Task: estimate the PBEsol result for CrPd4Au4 (I4/mmm) (remark: not the ground state).
Answer: lowest zone-centre optic mode frequency (negative when imaginary) 82.79 cm^-1

Task: estimate the PBEsol result for Cd4ZnS4Te (Imm2).
Answer: lowest zone-centre optic mode frequency (negative when imaginary) 28.45 cm^-1

Q: What does PET-OMat-S (machine-learned potential) give for Ta6VFe (I4/mmm)?
A: The lowest zone-centre optic mode frequency (negative when imaginary) is 92.97 cm^-1.

Q: What does PET-OMat-S (machine-learned potential) give for Pt2NiAg (R-3m)?
A: The lowest zone-centre optic mode frequency (negative when imaginary) is 50.45 cm^-1.

Task: estimate the PET-OMAD-S (machine-learned potential) result for Ca2Ag (Pnma).
Answer: lowest zone-centre optic mode frequency (negative when imaginary) 30.60 cm^-1

Q: What does PBEsol give for ZrTiGe (I4/mmm)?
A: The lowest zone-centre optic mode frequency (negative when imaginary) is 115.6 cm^-1.

Task: estimate the rigid-ion Morse (force field) result for Ca2Zr3O8 (C2/m).
Answer: lowest zone-centre optic mode frequency (negative when imaginary) 137.0 cm^-1

Q: What does PET-OMat-S (machine-learned potential) give for CaMgGa2Al (I-4m2)?
A: The lowest zone-centre optic mode frequency (negative when imaginary) is 95.69 cm^-1.

Task: estimate the PET-OMAD-S (machine-learned potential) result for ScPdAuZn (F-43m).
Answer: lowest zone-centre optic mode frequency (negative when imaginary) 83.89 cm^-1

Task: estimate the PBEsol result for La2PtAl (R3m).
Answer: lowest zone-centre optic mode frequency (negative when imaginary) 83.21 cm^-1

Q: What does PBEsol give for La2YO3 (P-3m1)?
A: The lowest zone-centre optic mode frequency (negative when imaginary) is 106.2 cm^-1.

Task: estimate the EAM (force field) result for TiCoNiCu (P4mm).
Answer: lowest zone-centre optic mode frequency (negative when imaginary) 183.5 cm^-1

Task: estimate the PBEsol result for BeZnS2 (Pna21).
Answer: lowest zone-centre optic mode frequency (negative when imaginary) 88.09 cm^-1

Task: estimate the PBEsol result for ordered K0.4Li0.6Br (C2/m).
Answer: lowest zone-centre optic mode frequency (negative when imaginary) 44.63 cm^-1

Task: estimate the EAM (force field) result for CoPt3Ni2 (Cmmm).
Answer: lowest zone-centre optic mode frequency (negative when imaginary) 71.96 cm^-1

Q: What does PET-OMat-S (machine-learned potential) give for Ti3MoNi2 (P4/mmm)?
A: The lowest zone-centre optic mode frequency (negative when imaginary) is 89.72 cm^-1.